- sixfold-coordinated site on ScF3(100), reaction Sc* + 3 F* + 2 CH3OH(g) → Sc vacancy + ScF(OCH3)2(g) + 2 HF(g) at a top Sc atom (originally bonded to 6 F), periodic surface cell, 1.62 nm² in area: RPBE//r2SCAN+rVV10 (remark: r2SCAN+rVV10 missed its lab check on which materials etch; includes a rearrangement of the surface; the vacancy's form may be peculiar to r2SCAN+rVV10) overall reaction energy, normalized per atom removed 5.29 eV
- fluorinated monoclinic ZrO2(-111), with 18.0 F per nm², reaction Zr* + 4 F* + CH3OH(g) → Zr vacancy + ZrF3(OCH3)(g) + HF(g) at a top Zr atom (originally bonded to 6 F; already out on the surface, 6.4 Å from its lattice site), in a rebuilt form of the surface, 1.33 nm² cell: r2SCAN+rVV10 (remark: this method missed its lab check on which materials etch; the surface has many rebuilt forms, and lower ones may exist; the surface is metastable, as it has a lower form) overall reaction energy, normalized per atom removed 2.91 eV
- FeF3 (bulk) (space group R-3c), etch reaction FeF3(s) + 2 HCl(g) → FeFCl2(g) + 2 HF(g): rev-vdW-DF2//r2SCAN+rVV10 (remark: only r2SCAN+rVV10 has a lab check's verdict) overall reaction energy, normalized per atom removed 1.56 eV
- CuCl(110), reaction Cu* + Cl* + HBr(g) → Cu vacancy + CuBr(g) + HCl(g) at a top Cu atom (originally bonded to 3 Cl), periodic surface cell, 1.60 nm² in area: r2SCAN+rVV10 (remark: this method missed its lab check on which materials etch; the whole slab distorted, so it may not be the real surface) overall reaction energy, normalized per atom removed 2.82 eV
- CuCl2 (bulk) (space group C2/m), etch reaction CuCl2(s) + CNCH3(g) → CuCl2(CNCH3)(g): HSE06-D3(BJ)//r2SCAN+rVV10 (remark: only r2SCAN+rVV10 has a lab check's verdict) overall reaction energy, normalized per atom removed 0.77 eV
- MgF2(110), reaction Mg* + 2 F* + NH3(g) → Mg vacancy + MgF(NH2)(g) + HF(g) at a top Mg atom (originally bonded to 5 F), 1.58 nm² cell: r2SCAN+rVV10 (remark: this method missed its lab check on which materials etch) overall reaction energy, normalized per atom removed 7.53 eV
- amorphous-state HfOF2, reaction Hf* + 4 F* + Ga(NMe2)3(g) → Hf vacancy + HfF3(NMe2)(g) + GaF(NMe2)2(g) at a top Hf atom (originally bonded to 6 F), periodic surface cell, 1.39 nm² in area: ωB97M-V//r2SCAN+rVV10 (remark: r2SCAN+rVV10 missed its lab check on which materials etch; one site of one small amorphous model) overall reaction energy, normalized per atom removed 3.46 eV
- amorphous-state ZrF4, reaction Zr* + 4 F* + 4 Si(CH3)3(OCH3)(g) → Zr vacancy + Zr(OCH3)4(g) + 4 SiF(CH3)3(g) at a top Zr atom (originally bonded to 6 F), periodic surface cell, 1.39 nm² in area: ωB97M-V//r2SCAN+rVV10 (remark: r2SCAN+rVV10 missed its lab check on which materials etch; one site of one small amorphous model) overall reaction energy, normalized per atom removed 2.75 eV